Calculated properties

CoCu4Al5 (space group C2/m) was studied in MACE-MPA-0 (machine-learned potential), where its bulk modulus equals 125 GPa.
Within MACE-MPA-0 (machine-learned potential), SrVNiAs2 (space group I-4m2) is found to have a bulk modulus of 60 GPa.
Within DFT (PBEsol), TiAu3 (space group Pm-3m) is found to have a bulk modulus of 158 GPa.
LiVPtZn (space group F-43m) was studied in r2SCAN meta-GGA, where its bulk modulus equals 156 GPa.
Sc2RuPt (space group Fm-3m) was studied in vdW-DF-C09, where its bulk modulus equals 165 GPa.
CdZn7S5Se3 (space group P3m1) was studied in Stillinger-Weber (force field), where its bulk modulus equals 80 GPa.
Ru4Pt3 (space group I4/mmm) was studied in PET-OMat-S (machine-learned potential), where its bulk modulus equals 264 GPa.
Within PET-OMat-S (machine-learned potential), Nb8Fe (space group I4/mmm) is found to have a bulk modulus of 179 GPa.
HfCuZn (space group P-62m) was studied in SevenNet-0 (machine-learned potential), where its bulk modulus equals 138 GPa.
MnNi3 (space group P6_3/mmc) was studied in PET-OMat-S (machine-learned potential), where its bulk modulus equals 167 GPa.
Within DFT (PBEsol), Ti2Al7 (space group Fmmm) is found to have a bulk modulus of 104 GPa.
WS2 (space group R-3m) was studied in rVV10, where its bulk modulus equals 51 GPa. Measurements on WS2 (P63/mmc) find a bulk modulus of 61 GPa.